Simulation summary

* Ru8GeSi7 (space group P4/mmm), Sb substituting for Si (site 5 of 5), 14.3% Sb: DFT (PBEsol) density of states within about 0.4 eV of the Fermi level 0.277 states/eV per atom
* MoW2S4Te2, atomically thin sheet: HSE06 hybrid DFT calculated widest gap near the Fermi level 1.840 eV, calculated gap between filled and empty levels 1.840 eV
* tetragonal SnPb3S2Se2(110) (space group P4/mmm), 14.9 Å thick layer: rSCAN (remark: doubtful: it includes the strain energy of another functional's geometry) surface energy 0.24 J/m2
* orthorhombic Au3Y (space group Pmmn), Zn substitutional on Au (Zn_Au) (site 1 of 2), 1 in every 24 substituted: r2SCAN+SOC density of states within about 0.4 eV of the Fermi level 0.349 states/eV per atom
* tetragonal Al2Co3Ti5(101) (space group P4/mmm), 11.3 Å thick layer: DFT (PBEsol) (remark: doubtful: two programs disagree under PBEsol) magnetic moment 0.12 μB/atom
* Cd3ZnS3Se (space group Cm): BEEF-vdW calculated widest gap near the Fermi level 1.040 eV, calculated gap between filled and empty levels 1.040 eV
* tetragonal Al2In5As7 (space group I-4m2), neutral As antisite on the In site (As_In) (site 1 of 3), pure-element reservoirs, 28-atom supercell: HSE06 hybrid DFT (remark: doubtful: it includes the strain energy of another functional's geometry) formation energy 2.15 eV
* Sr2AuO2Cl (space group R-3m): r2SCAN meta-GGA volume 22.2 Å³/atom
* monoclinic Pd8Fe2Cr(100) (space group C2/m), 13.2 Å thick layer: rMS-RPBEl (remark: not the ground state) density of states within about 0.2 eV of the Fermi level 0.846 states/eV per atom, spin polarisation near the Fermi level -4.45 %, largest spin moment on one atom 3.469 μB
* tetragonal MoNb4(100) (space group I4/m), 10.9 Å thick layer: MACE-MPA-0 (machine-learned potential) surface energy 2.50 J/m2
* tetragonal FeLaBaO4(100) (space group I4mm), 3.8 Å thick layer: r2SCAN meta-GGA largest spin moment on one atom 3.755 μB
* tetragonal ordered HgSe0.4Te0.6(100) (space group I-4m2), 6.8 Å thick layer: PET-MAD-S 1.6 (machine-learned potential) surface energy 0.22 J/m2